Computed values

WNi4 in I4/m, averaged over orientations, single crystal with fully diffuse surfaces | RPBE + a Boltzmann size-effect model (remark: not checked against measurements; its bulk resistivity comes from a calculation that missed its lab check) | electrical resistivity at T = 295 K for a square cross-section interconnect line with 5 nm width 57.9 micro-ohm cm | electrical resistivity at T = 295 K for a square cross-section interconnect line with 10 nm width 44.0 micro-ohm cm | electrical resistivity at T = 295 K for a square cross-section interconnect line with 20 nm width 37.2 micro-ohm cm | electrical resistivity at T = 295 K for a square cross-section interconnect line with 50 nm width 33.3 micro-ohm cm
LiRh3 in Imm2, (011) top surface, current along [100], single crystal with fully diffuse surfaces | r2SCAN + a Boltzmann size-effect model (remark: not checked against measurements; its bulk resistivity comes from a calculation that missed its lab check) | electrical resistivity at T = 295 K for a square cross-section interconnect line with 5 nm width 12.0 micro-ohm cm | electrical resistivity at T = 295 K for a square cross-section interconnect line with 10 nm width 9.79 micro-ohm cm | electrical resistivity at T = 295 K for a square cross-section interconnect line with 20 nm width 8.62 micro-ohm cm
Lu2Ni2Al in Immm, (100) top surface, current along [010], single crystal with fully diffuse surfaces | r2SCAN + a Boltzmann size-effect model (remark: not checked against measurements; its bulk resistivity comes from a calculation that missed its lab check) | electrical resistivity at T = 295 K for a square cross-section interconnect line with 5 nm width 116 micro-ohm cm | electrical resistivity at T = 295 K for a square cross-section interconnect line with 10 nm width 79.6 micro-ohm cm | electrical resistivity at T = 295 K for a square cross-section interconnect line with 20 nm width 61.1 micro-ohm cm
YCoSi2 in Cmcm, (010) top surface, current along [001], single crystal with fully diffuse surfaces | r2SCAN + a Boltzmann size-effect model (remark: not checked against measurements; its bulk resistivity comes from a calculation that missed its lab check) | electrical resistivity at T = 295 K for a square cross-section interconnect line with 5 nm width 26.2 micro-ohm cm | electrical resistivity at T = 295 K for a square cross-section interconnect line with 10 nm width 21.0 micro-ohm cm | electrical resistivity at T = 295 K for a square cross-section interconnect line with 20 nm width 18.3 micro-ohm cm
LiIr3 in Imm2, averaged over orientations, single crystal with fully diffuse surfaces | r2SCAN + a Boltzmann size-effect model (remark: not checked against measurements; its bulk resistivity comes from a calculation that missed its lab check) | electrical resistivity at T = 295 K for a square cross-section interconnect line with 5 nm width 33.9 micro-ohm cm | electrical resistivity at T = 295 K for a square cross-section interconnect line with 10 nm width 24.9 micro-ohm cm | electrical resistivity at T = 295 K for a square cross-section interconnect line with 20 nm width 20.4 micro-ohm cm | electrical resistivity at T = 295 K for a square cross-section interconnect line with 50 nm width 17.9 micro-ohm cm